{"compound": "gallium tin telluride Ga2SnTe", "space_group": "I-42d", "method": "Boltzmann equation in r2SCAN+rVV10", "fraction of the phonon thermal conductivity carried by interband tunneling at 300 K (r2SCAN BTE) [%]": 1.63, "lattice thermal conductivity anisotropy ratio κ_max/κ_min at 300 K (BTE, r2SCAN)": 1.15, "lattice thermal conductivity along the least conductive direction at 300 K (BTE, r2SCAN) [W/mK]": 8.45, "mean ratio of phonon line width to phonon frequency at 300 K (DFT-BTE, r2SCAN) [%]": 1.21, "mean phonon thermal conductivity κph at 300 K calculated using r2SCAN with van der Waals corrections [W/mK]": 9.3}
{"compound": "SiSe", "space_group": "Pnma", "method": "r2SCAN's bands fitted to HSE06's (with spin-orbit coupling)", "Eg of the adopted band structure in HSE06 with spin-orbit interaction [eV]": 0.42}